orthorhombic La-Cu-Au compound La4Cu3Au (Pmm2) by r2SCAN => electrons per atom (filled shells, La 5d) 2.3, band centre from the Fermi level (filled shells, La 5d) -1.75 eV, electrons per atom (filled shells, La 4f) 0.1, band centre from the Fermi level (filled shells, La 4f) -1.63 eV, electrons per atom (filled shells, Cu 3d) 9.7, band centre from the Fermi level (filled shells, Cu 3d) -3.18 eV
hexagonal strontium tin germanide (SrSnGe) (P6_3/mmc) by r2SCAN => electrons per atom (filled shells, Ge 4p) 3.2, band centre from the Fermi level (filled shells, Ge 4p) -3.26 eV
trigonal potassium platinum fluoride (K2PtF6) (P-3m1) by r2SCAN => electrons per atom (filled shells, K 3p) 6.0, band centre from the valence band top (filled shells, K 3p) -10.91 eV, electrons per atom (filled shells, Pt 5d) 7.4, band centre from the valence band top (filled shells, Pt 5d) -3.16 eV, electrons per atom (filled shells, F 2p) 5.6, band centre from the valence band top (filled shells, F 2p) -3.28 eV
orthorhombic rubidium zinc chromium sulfide (Rb2ZnCrS4) (Fddd) by r2SCAN+rVV10 => electrons per atom (filled shells, S 3p) 4.9, band centre from the valence band top (filled shells, S 3p) -2.43 eV